DFT results

Task: estimate the r2SCAN+rVV10 result for SnReSe2Te2 [Pm, No. 6] (at 1.5 GPa).
Answer: maximum first-shell bond length around tin 3.036 Å and volume change -3.847 %

Task: estimate the DFT-LDA result for Pb4SSeTe2 [C2/m, No. 12].
Answer: mean atomic volume 29.3 A^3/atom

Task: estimate the r²SCAN result for La3NbO7 [Cmcm] (-2.4% biaxial strain in the (001) plane).
Answer: maximum first-shell bond length around niobium 2.032 Å and ε_⊥ (normal to the (001) plane) 1.769 %

Task: estimate the EAM (force field) result for TiWAl2Co2 [Imm2, No. 44] (remark: doubtful: it relaxed to a cell whose proportions differ from the given one's by over 8%).
Answer: mean atomic volume 14.7 A^3/atom